orthorhombic NiCo<sub>3</sub>Si<sub>8</sub> (Pmmm, orthorhombic), under biaxial strain of +3% in the (001) plane by DFT (PBEsol) (remark: doubtful: the average over energy may be far from the value at the Fermi level itself, and can even change the other way) => DOS within ~0.4 eV of E<sub>F</sub> 0.285 states/eV per atom
pyrite PdSe<sub>2</sub>, at p = 3 GPa by DFT (PBE) => DOS within ~0.4 eV of E<sub>F</sub> 0.554 states/eV per atom
Hf3Ti4N7 (R-3m), +1.6% biaxial strain in the (0001) plane, other dimensions held by DFT (PBE) => DOS within ~0.4 eV of E<sub>F</sub> 0.401 states/eV per atom, E<sub>strained</sub> − E<sub>unstrained</sub> 9.744 meV atom⁻¹, ⟨σ<sub>∥</sub>⟩ (tension positive) 9.211 GPa
monoclinic AlAuRu<sub>3</sub>B<sub>7</sub> (Pm, monoclinic) by DFT (PBE) => DOS within ~0.4 eV of E<sub>F</sub> 0.274 states/eV per atom
Na9Ga4 (Cmcm), -4.5% biaxial strain in the (001) plane, other dimensions held by r2SCAN meta-GGA => DOS within ~0.4 eV of E<sub>F</sub> 0.408 states/eV per atom, E<sub>strained</sub> − E<sub>unstrained</sub> 17.94 meV atom⁻¹, ⟨σ<sub>∥</sub>⟩ (tension positive) -2.682 GPa
monoclinic Mo<sub>3</sub>WSeTe<sub>7</sub> (Pm, monoclinic), +1% uniaxial deformation along [100] by DFT-LDA => DOS within ~0.4 eV of E<sub>F</sub> 0.368 states/eV per atom
CuAu-I-type PtMn by DFT (PBEsol) => DOS within ~0.4 eV of E<sub>F</sub> 0.611 states/eV per atom, largest single-site spin moment (m<sub>max</sub>) 3.351 Bohr magnetons [measured: ordered moment 4.3 μB (for Mn, atomically ordered)]
SnMoTe4 (P21/m), at 2 GPa by DFT-LDA => DOS within ~0.4 eV of E<sub>F</sub> 0.597 states/eV per atom
monoclinic VZrSe<sub>4</sub> (Pc, monoclinic) by DFT-LDA => DOS within ~0.4 eV of E<sub>F</sub> 0.388 states/eV per atom, spin polarization ratio near the Fermi energy 70.90 %, largest single-site spin moment (m<sub>max</sub>) 1.503 Bohr magnetons
tetragonal VLi<sub>2</sub>Se<sub>2</sub> (P-4m2, tetragonal), FM state by DFT-LDA => DOS within ~0.4 eV of E<sub>F</sub> 0.515 states/eV per atom, spin polarization ratio near the Fermi energy 65.06 %, largest single-site spin moment (m<sub>max</sub>) 2.164 Bohr magnetons
HfPt3S7Se (P3m1), at 4.5 GPa by optB88-vdW => DOS within ~0.4 eV of E<sub>F</sub> 0.119 states/eV per atom
TiMo3S7Se (P3m1) by PBE+D3(BJ) => DOS within ~0.4 eV of E<sub>F</sub> 0.141 states/eV per atom
trigonal MoTiS<sub>3</sub>Se (P3m1, trigonal), +1.5% equibiaxial strain in (0001), other strain components zero by DFT-LDA => DOS within ~0.4 eV of E<sub>F</sub> 0.298 states/eV per atom
Sc2YN3 (P-3m1) by DFT (PBE) => DOS within ~0.4 eV of E<sub>F</sub> 0.036 states/eV per atom
orthorhombic CoMnP (Pnma, orthorhombic) by DFT-LDA => DOS within ~0.4 eV of E<sub>F</sub> 0.482 states/eV per atom, spin polarization ratio near the Fermi energy -24.14 %, largest single-site spin moment (m<sub>max</sub>) 2.970 Bohr magnetons
MgBi2O5 (Cmcm) by DFT-LDA => DOS within ~0.4 eV of E<sub>F</sub> 0.310 states/eV per atom